Simulation summary

compound & symmetry & system & functional & theoretical E$_{gap}$ [eV] & measured \\
\hline
AgAuAl$_2$O$_4$ & P$\bar{6}$m2 & (11$\bar{2}$0) surface, 7.2 Å thick film & mBEEF & 0.67 & - \\
Na$_3$Ba$_3$AsSb$_2$ & - & film with its surfaces parallel to the (10$\bar{1}$0) planes, approximately 7 Å thick, indexed in the ordered unit cell, with Sr on the outermost Ba sites & HSE12 & 0.70 & - \\
ZrTi$_2$Se$_6$ & C2/m & 2D sheet, number of layers: 1 & HSE06+D3(BJ) & 0.46 & - \\
WCo2Al & P4/mmm & (110) surface, 7.6 Å film & hybrid DFT (HSE06) & 0.00 & - \\
Na$_2$ZnSnS$_4$ & I$\bar{4}$2m & - & hybrid DFT (HSE06) & 2.60 & Na2ZnSnS4 (tetragonal, I-4): band gap 3.1 eV \\
TiPd & - & film with its surfaces parallel to the (010) planes, approximately 11 Å thick, indexed in the ordered unit cell, with Ni on the outermost Pd sites & HISS & 0.00 & - \\
Mg$_4$La$_2$PtPd & Amm2 & (010) surface, 4.3 Å thick film & hybrid DFT (HSE06) & 0.00 & - \\
La$_2$Lu$_4$IrTe$_2$ & Amm2 & - & hybrid DFT (HSE06) & 0.00 & - \\
TaNbCSe$_2$ & P3m1 & 2D sheet, number of layers: 1 & rev-vdW-DF2 & 0.00 & - \\
Y5PdIn4 & P4/mmm & (101) surface, 13.8 Å film & HSEsol & 0.00 & - \\
Au$_3$Ag$_2$CuIn$_2$ & Cm & - & hybrid DFT (HSE06) & 0.00 & - \\
PdNiSn$_4$ & P2$_1$/c & (010) surface, 3.5 Å thick film & hybrid DFT (HSE06) & 0.00 & - \\
SrCaIrAuIn$_4$ & P1 & - & hybrid DFT (HSE06) & 0.00 & - \\
Y$_4$Ru$_3$Ni & - & film with its surfaces parallel to the (100) planes, film thickness ~7 Å, {110}-oriented with respect to the parent cubic axes, Co in place of the outermost Ni & DFT (PBEsol) & 0.00 & - \\
Mg$_4$IrCu$_2$ & - & film with its surfaces parallel to the (0001) planes, approximately 14 Å thick, indexed in the ordered unit cell, with Cd on the outermost Mg sites & vdW-DF-cx & 0.00 & - \\
ordered MgBr$_{0.5}$I$_{1.5}$ & Pm & 2D sheet, 2 ML & r2SCAN+rVV10 & 4.22 & - \\
Cs$_2$SrZn$_2$Se$_4$ & C2/m & (010) surface, 8.5 Å thick film & hybrid DFT (HSE06) & 2.22 & - \\
Co$_6$PdNi & P3m1 & (11$\bar{2}$0) surface, 6.3 Å thick film & HSEsol & 0.00 & - \\
anticotunnite Mg$_2$Si & - & (010) surface, 8.3 Å thick film & DFT (r2SCAN) & 0.00 & bulk Mg2Si (antifluorite, Fm-3m): band gap 0.77 eV (0 K, indirect) \\
Cd$_3$SbBr$_3$ & Pm$\bar{3}$m & - & HSEsol & 0.00 & - \\
ordered WSe$_{0.5}$Te$_{1.5}$ & P2$_1$/m & 2D sheet, 2 ML & HSE12s & 1.34 & - \\
BaCoSi$_2$ & Pmmn & (100) surface, 5.8 Å thick film & DFT (LDA) & 0.00 & - \\
Sr2Pb4I5Br7 & Pm & - & DFT (LDA) & 2.06 & - \\
Y$_2$C & - & film with its surfaces parallel to the (10$\bar{1}$1) planes, thickness t ≈ 9 Å & DFT (r2SCAN) & 0.00 & - \\
CoFe & Pm$\bar{3}$m & - & TM & 0.00 & CoFe (phase not stated): band gap 0 eV (metallic, no gap) \\
Ta$_4$GaB & P4/mcc & (101) surface, 9.6 Å thick film & HSE12 & 0.00 & - \\
BaPtTe & Cmcm & - & hybrid DFT (HSE06) & 0.00 & - \\
MnCuGa & - & film with its surfaces parallel to the (11$\bar{2}$0) planes, thickness of about 8 Å, with substitution of the outermost Cu by Ni & DFT (PBEsol) & 0.00 & - \\
Ba$_2$GeO$_2$S$_2$ & P2$_1$/m & (010) surface, 15.3 Å thick film & hybrid DFT (HSE06) & 4.27 & - \\
WNi$_2$Cu & P4/mmm & - & r2SCAN+rVV10 & 0.00 & - \\
Ga$_2$SiO$_5$ & Cmcm & - & DD-r2SCANH & 6.68 & - \\
PbMnBr4 & P2/m & - & r2SCAN+D3(BJ)+SOC & 2.96 & - \\